Calculated properties

Cr2ZnGa [I4/mmm] by PBEsol+DMFT -> long-time d-shell moment in the paramagnet (maximum over sites) 0.550 μ_B, maximum short-time (τ = 0) d-shell moment 2.134 μ_B, quasiparticle mass enhancement 1.380
PdCuAu6 [I4/mmm] by PBEsol+DMFT -> long-time d-shell moment in the paramagnet (maximum over sites) 0.000 μ_B, maximum short-time (τ = 0) d-shell moment 0.611 μ_B, quasiparticle mass enhancement 1.006